Simulation summary

tetragonal RuMo5Al2 in P-4m2, tetragonal | LDA+SOC | calculated bandgap: 0.00 eV
orthorhombic FrCs3I4 in Cmmm, orthorhombic | PBEsol | V/N: 56.5 Å³/atom
monoclinic ZnTeO4 in P2/c, monoclinic, at a pressure of 12 GPa | HSE06 (remark: doubtful: two programs disagree under PBEsol) | calculated bandgap: 3.17 eV
orthorhombic Ba6SrMg2Ca3 in Imm2, orthorhombic | PET-OMAD-S (machine-learned potential) | Hill-averaged shear modulus GH: 6.44 GPa | Young's modulus (Voigt–Reuss–Hill average): 16.36 GPa | highest Γ-point phonon frequency of the simulation cell: 137.0 1/cm | mixing energy relative to Ba2SrCa and Ba2MgCa in the F-43m structure: 18.80 meV per atom | Poisson's ratio from the Hill-averaged bulk and shear moduli: 0.270 | aggregate compressional wave velocity VP: 2.460 km/s
Ag2InGaSe4 in I-42m | PBEsol | lowest Γ-point phonon frequency excluding acoustic modes (imaginary reported as negative): 31.90 1/cm
trigonal MgPt3Ag2 in P-3m1, trigonal | HSE06 | ΔHf: -0.28 eV per atom
cubic TaMn4Ru in F-43m, cubic | MACE-MPA-0 (machine-learned potential) | V/N: 12.4 Å³/atom
orthorhombic Ga3Al2AsSb4 in Imm2, orthorhombic, +1.5% [010] uniaxial strain | PET-OMat-S (machine-learned potential) | lowest Γ-point phonon frequency excluding acoustic modes (imaginary reported as negative): 45.21 1/cm
Rb2Au6SiGe in R3m | SG4 | V/N: 23.2 Å³/atom
rhombohedral Mg2LaTaO6 in R-3, rhombohedral | HSE06 | V/N: 12.8 Å³/atom
monoclinic SrPb2O2Br2 in C2/m, monoclinic, at the lattice parameters of SrPb2O2Cl2 | r2SCAN+rVV10 (remark: without LO-TO splitting) | top zone-centre optical mode: 426 1/cm
monoclinic BiFeO3 (BFO) in Pm, monoclinic | BLYP (remark: not the ground state) | mean density of states in a window of roughly ±0.2 eV centred on EF: 0.212 states/eV per atom | spin polarization near the Fermi level: -26.49 % | maximum site-projected spin moment: 3.880 μB; vs experiment: BiFeO3 (perovskite, R3c): ordered moment 3.7 μB (for Fe, neutron diffraction)
rhombohedral In2Ga2S3Se in R3m, rhombohedral, +1% (0001) biaxial strain | r2SCAN0 | calculated lowest direct bandgap: 2.366 eV
Cd2Mg2STeSe2 in Amm2 | GLLB-SC | harmonic mean of the directional hole effective masses: 0.447 m_0
HfTi2Al4 in I4/mmm | optB88-vdW | V/N: 17.1 Å³/atom
trigonal Y3AgZn2 in P-3m1, trigonal | PBEsol (remark: without LO-TO splitting) | top zone-centre optical mode: 154 1/cm